orthorhombic BaHfAl (Pmmm) | r²SCAN | largest atom-resolved magnetic moment: 0.09 Bohr magnetons | magnetic polarization J: 0.01 T | absolute value of the spin polarization at E$_F$: 8 %
ZrTi2Nb (Fm-3m) | r²SCAN | largest atom-resolved magnetic moment: 1.28 Bohr magnetons | magnetic polarization J: 0.00 T | absolute value of the spin polarization at E$_F$: 0.00 % | energy of the lowest non-ferromagnetic order relative to the ferromagnetic state: -95 meV per magnetic atom
orthorhombic BaIr$_2$O$_5$ (Cmcm) | r²SCAN | largest atom-resolved magnetic moment: 0.52 Bohr magnetons | magnetic polarization J: 0.00 T | absolute value of the spin polarization at E$_F$: 35 %
cubic Fe$_2$Ru$_3$RhSn$_2$ (Pn$\bar{3}$m) | r²SCAN | largest atom-resolved magnetic moment: 3.40 Bohr magnetons | magnetic polarization J: 0.90 T | absolute value of the spin polarization at E$_F$: 53 % | energy of the lowest non-ferromagnetic order relative to the ferromagnetic state: 199 meV per magnetic atom